Simulation summary

[r2SCAN meta-GGA] Pb2Cd3STe4 [R3m] (remark: doubtful: two programs disagree under PBEsol): hole effective mass m_h* harmonically averaged over directions = 1.769 m_e